When Ir3Si4(2 0 1) (Pnma) is calculated with r2SCAN, the surface energy σ is 1.84 J/m^2.
We ran r2SCAN on AlLi2CsO3 (Ama2) and found that its shear modulus is 44 GPa and its modulus of elasticity is 110 GPa.
When AlGeTe (P3m1) is calculated with r2SCAN+rVV10, the formation energy per atom is -0.13 eV/atom.
We ran B3LYP on Bi5AlTiSi5O21 (P1) (no spin) and found that its formation energy per atom is -2.39 eV/atom.
When 2H-CrS2 (P63/mmc) is calculated with r2SCAN+rVV10, the interlayer sliding barrier is 1.82 meV/Å² and the sliding barrier ΔE_slide (larger value if there are two inequivalent gaps) is 1.82 meV/Å².
We ran r2SCAN+rVV10 on BiLa2N (R-3m) and found that its bulk elastic modulus is 76 GPa.
When Mg3Pt3Au2B (Pmc21) is calculated with r2SCAN, the net magnetization is 0.00 μB per atom.
When VTa12O33 (C2) is calculated with r2SCAN (remark: the magnetic order is undecided), the net magnetization is 0.02 μB per atom.
We ran a fit to the RPA's screening (on r2SCAN's bands) on AlAgSiTe4 (I-4) and found that its inverse screening length is 1.17 Å⁻¹.
When MoCa3O6 (P21/c) is calculated with r2SCAN+rVV10, the formation energy per atom is -2.99 eV/atom.
We ran r2SCAN on Ni4PtB2S (I4/mcm) and found that its calculated VBM–CBM gap is 0.00 eV.
We ran r2SCAN on the (110) surface of NbPt (Pmmm) and found that its vacuum work function is 4.65 eV.
We ran r2SCAN on Ti3Te2O12 (P-31c) and found that its shear modulus is 63 GPa and its modulus of elasticity is 160 GPa.
We ran r2SCAN on GaHfMgScB5 (P-3m1) and found that its shear modulus is 108 GPa and its modulus of elasticity is 263 GPa.
When W2AlRbO8 (P-3m1) is calculated with r2SCAN, the electron self-trapping energy is 1.01 eV, the separation between the self-trapped electron level and the bottom of the conduction band is 2.46 eV and the energy level below the CBM of an electron self-trapped on W is 2.46 eV.
We ran r2SCAN+rVV10 on NiSe6I2 (P-1) and found that its bulk elastic modulus is 21 GPa.